DFT results

We ran RPBE on r2SCAN geometries on the recoil ejection of H2O from the surface of hydroxylated monoclinic HfO2(-111), with 2.3 terminal OH, 2.3 bridging OH and 2.3 H2O per nm² (kick along the outward normal to the group H2O as a whole, which has 1 O-Hf bond to the surface and whose O lies 0.25 Å below the highest atom, 1.31 nm² cell at 0 K) (remark: not checked against measurements) and found that its frozen-atom removal energy (to take neutral H2O far away with every atom frozen) is 1.03 eV.
When the recoil ejection of H from the surface of Si(110) with H beyond one per top Si atom, the excess being 3.2 per nm² (topmost H, bonded to 1 surface Si atom, initial velocity along the outward normal, 1.25 nm² supercell, T = 0 K) is calculated with r2SCAN+rVV10 on r2SCAN geometries (remark: the same calculation in r2SCAN missed its lab check on differences between elements' cohesive energies), the frozen-atom removal energy (to take neutral H far away with every atom frozen) is 3.83 eV.
When the recoil ejection of SiO from the surface of 2×1 reconstructed Si$_{0.5}$Ge$_{0.5}$(100) surface, each dimer atom bearing one H, with O added at a density of 19.6 per square nanometre (kick along the outward normal to the group SiO as a whole with ligands that it shared with its neighbours, which has 2 Si-O, 1 Si-Ge and 1 O-Si bonds to the surface and whose Si lies 4.75 Å below the highest atom, 1.22 nm² cell at 0 K) is calculated with HSE06 on r2SCAN geometries (remark: not checked against measurements), the frozen-atom removal energy (to take neutral SiO far away with every atom frozen) is 12.54 eV.
When the recoil ejection of H2O from the surface of SiO$_{2}$(0001) (α-quartz) with 9.7 geminal silanols/nm², post-modified with 4.2 HCl/nm² (recoil group: whole H$_{2}$O, direction: outward normal, surface attachment: 1 O-Si bond, depth of group's O below highest atom: 3.30 Å, cell: 1.44 nm², temperature: 0 K) is calculated with r2SCAN meta-GGA (remark: not checked against measurements), the frozen-atom removal energy (to take neutral H2O far away with every atom frozen) is 4.49 eV.
We ran r2SCAN+rVV10 on r2SCAN geometries on the recoil ejection of H2O from the surface of hydroxylated monoclinic ZrO2(-111), with 2.3 terminal OH, 2.3 bridging OH and 2.3 H2O per nm² (recoil group: whole H$_{2}$O, direction: outward normal, surface attachment: 1 O-Zr bond, depth of group's O below highest atom: 0.23 Å, cell: 1.33 nm², temperature: 0 K) (remark: not checked against measurements) and found that its frozen-atom removal energy (to take neutral H2O far away with every atom frozen) is 1.71 eV.
When the recoil ejection of O from the surface of fluorinated anatase TiO2(101), with 5.2 terminal F and 5.2 bridging F per nm² (kick along the outward normal to the O atom, which has 3 O-Ti bonds to the surface and lies 1.99 Å below the highest atom, 1.16 nm² cell at 0 K) is calculated with RPBE on r2SCAN geometries (remark: not checked against measurements), the frozen-atom removal energy (to take neutral O far away with every atom frozen) is 7.80 eV.
We ran r2SCAN+rVV10 on r2SCAN geometries on the recoil ejection of TiO3 from the surface of initially bare TiN(100) slab with O in place of N at 8.4 per nm² (TiO$_{3}$ with its shared ligands kicked outward normal to the surface, its Ti bonded to 2 surface N atoms and its O atoms making 12 bonds to surface Ti, Ti 0.36 Å under the uppermost atom, 0.71 nm², 0 K) (remark: not checked against measurements) and found that its frozen-atom removal energy (to take neutral TiO3 far away with every atom frozen) is 21.57 eV.
We ran HSE06 on r2SCAN geometries on the recoil ejection of Zn from the surface of hexagonal (wurtzite) ZnO(10$\bar{1}$0), starting from the bare surface, with 2 F in place of O at 0.7 per nm² (θ = 0° kick along the outward normal to Zn, anchored by 2 Zn-O and 2 Zn-F bonds, 1.36 Å below the highest atom, 1.34 nm² cell, 0 K) (remark: not checked against measurements) and found that its frozen-atom removal energy (to take neutral Zn far away with every atom frozen) is 8.18 eV.
When the recoil ejection of Mg from the surface of initially clean MgO(100) in which O is replaced by 2 F, 2.8 per square nanometre (momentum imparted along the outward normal to the topmost atom, Mg, held to the surface by 4 Mg-F bonds, 1.41 nm² surface cell at 0 K) is calculated with PBEsol on r2SCAN geometries (remark: not checked against measurements), the frozen-atom removal energy (to take neutral Mg far away with every atom frozen) is 13.15 eV.
We ran PBEsol on r2SCAN geometries on the recoil ejection of Al from the surface of OH,H-passivated AlN(10$\bar{1}$0) (1 OH per outermost Al, 1 H per outermost N) (Al recoil perpendicular to and away from the surface, site 3.09 Å below the outermost atom, 4 Al–N surface bonds, cell area 0.93 nm², 0 K) (remark: not checked against measurements) and found that its frozen-atom removal energy (to take neutral Al far away with every atom frozen) is 14.10 eV.
When the recoil ejection of AlCl2 from the surface of clean Al(111) + 7.3 Cl/nm² (kick along the outward normal to the group AlCl2 as a whole, which has 2 Al-Cl bonds to the surface and whose Al lies 2.07 Å below the highest atom, 0.83 nm² cell at 0 K) is calculated with r2SCAN meta-GGA (remark: this method missed its lab check on differences between elements' cohesive energies), the frozen-atom removal energy (to take neutral AlCl2 far away with every atom frozen) is 4.18 eV.